DFT results

- interstitial oxygen close to the interface of m-HfO2(001) with amorphous SiO2, 2.1 Å into the monoclinic HfO2 from interface 1, bonded to 1 O at charge +2, bonded to 1 Hf + 2 Si at charge -2: HISS (remark: one site in one model; a metastable level in HSE06; includes a wider rearrangement of the stack; the defect moves or rebonds away from this site; not converged with the cell's size; its depth differs with its charge; the same calculation in HSE06 missed its lab check) Fermi level above the monoclinic HfO2 VBM at which charge states +1 and 0 have equal formation energy 1.68 eV
- 4H-SiC (space group P63mc), Be on Si's site next to Ti on Si's site, 4H polytype, charge -1, spin 1/2, on the hexagonal site of Si and the quasi-cubic site of Si, about C1 symmetry, nucleus: C with 3 Si at 1.86 Å, with the most spin: DD-PBE0 on HSE06 geometries A_iso(¹³C) 62.9 MHz, dipolar ¹³C hyperfine coupling constant T (A∥ = a_iso + 2T) 48.5 MHz, local spin population from Voronoi analysis 0.522 electrons